1. the Σ9 (114)[1-10] symmetric tilt grain boundary in rock-salt HfN: PBEsol + Landauer transport (remark: the same calculation in r2SCAN missed its lab check on pure metals' clean boundaries; its magnetic state is unsure) resistance-area product 2.22 fΩ m², R̄ 71.2 %, Landauer conductance per unit area 0.3208 ×10¹⁵ S/m²
2. Σ15 (5-12)[11-2] symmetric tilt grain boundary in L12 Al3Sc: LAK + Landauer transport (remark: the same calculation in r2SCAN missed its lab check on pure metals' clean boundaries) resistance-area product 1.51 fΩ m², R̄ 46.4 %, Landauer conductance per unit area 0.3076 ×10¹⁵ S/m²